K6O2Se [P-31m] was studied in DFT-PBEsol, where its enthalpy of formation equals -1.05 eV per atom.
Sb_In (q = 0) (next to 3 P and 1 Sb) in AlIn₅P₄Sb₂ [Pmm2, No. 25] (24-atom cell) was studied in DD-PBE0 (remark: doubtful: the step to a band edge, which was taken from another method's bands, may not hold here), where its calculated largest energy gap near the Fermi level equals 0.319 eV and its calculated highest occupied to lowest unoccupied eigenvalue gap equals 0.319 eV.
Within SCAN+rVV10, AtBr₃ [Cmc2₁, No. 36] is found to have an enthalpy of formation of -0.46 eV per atom.
O_N (site 2 of 3) in Al₂Ga₆N₃As₅ [P1, No. 1] (1 in 6) was studied in r2SCAN+D3(BJ) (remark: doubtful), where its total magnetic moment per cell equals 0.000 μB and its largest atomic spin magnetic moment equals 0.000 μB.
The (001) surface plane of AlCoLa [P2₁/c, No. 14] (10.1 Å film) was studied in DFT-r2SCAN, where its DOS within ~0.2 eV of E_F equals 0.646 states/eV per atom.
The (110) surface plane of Cu₂Pt₃W [P4/mmm, No. 123] (7.8 Å film) was studied in DFT (LDA), where its electron work function equals 5.16 eV.
Nᵢ (q = 0) in Al₄Ti₂Y [I4/mmm, No. 139] (28-atom cell) was studied in DFT (LDA), where its DOS within ~0.4 eV of E_F equals 0.800 states/eV per atom.
A (110) slab of ZrO₂ (about 7 Å thick) was studied in mBEEF, where its E_vac − E_CBM equals 2.11 eV.
Within DFT-PBEsol, the (100) surface plane of Hf₂Se₃ [P2₁/m, No. 11] (12.7 Å film) is found to have a surface energy per unit area of 0.77 J/m².
Ir₂HfY [P4/mmm, No. 123] was studied in DFT-PBEsol (remark: without LO-TO splitting), where its top zone-centre optical mode equals 197 1/cm.
Within DFT-PBEsol, the (111) surface of VCo3 [Pm-3m] (8.0 Å film) (remark: doubtful) is found to have a DOS within ~0.2 eV of E_F of 0.943 states/eV per atom, a spin polarisation near the Fermi level of -51.47 % and a largest atomic spin magnetic moment of 1.132 μB.
Cu₃NiPt₂ [C2/m, No. 12] was studied in DFT-HSE06, where its calculated band gap equals 0.00 eV.
Within DFT-HSE06, the (11-20) surface of Cd3Hg2S2Te3 [R3m] (6.6 Å film) is found to have a calculated band gap of 1.87 eV.
Ge₅Si [P2₁/m, No. 11] was studied in SCAN, where its calculated smallest valence-to-conduction band gap at the same k-point equals 0.624 eV.
The (110) surface plane of Pd₃NbMg₂ [P4/mmm, No. 123] (6.2 Å film) was studied in r2SCAN+D3(BJ)-ATM, where its surface energy per unit area equals 1.76 J/m².
ZrTiAu2In4 [Cmmm] was studied in LDA (VWN), where its DOS within ~0.4 eV of E_F equals 0.500 states/eV per atom.
Te_I in Rb₃OI [Pm3̄m, No. 221] (1 in 7) was studied in DFT-PBEsol, where its total magnetic moment per cell equals 1 μB and its largest atomic spin magnetic moment equals 0.160 μB.
Within HSE12s, the (100) surface plane of NbLaNaKO₅ [P4/nmm, No. 129] (5.8 Å film) is found to have a VBM depth below vacuum of 6.27 eV.
Within DFT-r2SCAN, BiSbOS₂ [Cm, No. 8] is found to have an enthalpy of formation of -0.71 eV per atom.
Mg₂KCsSb₂ [P4mm, No. 99] was studied in DFT-r2SCAN, where its a-axis lattice constant equals 4.878 angstrom and its c-axis lattice parameter equals 8.853 angstrom.
The (101̄0) surface plane of Sc₂YS₃ [P3̄m1, No. 164] (9.6 Å film) was studied in HSEsol+SOC (remark: doubtful: it includes the strain energy of another functional's geometry), where its surface energy per unit area equals 1.26 J/m².
Within r2SCAN+SOC, V_Ir (q = 0) in IrTi₂Ge₂ [P4/mnc, No. 128] (40-atom cell, from the pure elements) is found to have a defect formation energy of 2.03 eV.
Within r2SCAN+rVV10, the (010) surface plane of MgSrH₄ [Cmc2₁, No. 36] (6.6 Å film) (remark: doubtful: it includes the strain energy of another functional's geometry) is found to have a surface energy per unit area of 0.44 J/m².
The (100) surface plane of TiHfSi [P4/nmm, No. 129] (11.2 Å film) was studied in AM05, where its electron work function equals 3.40 eV.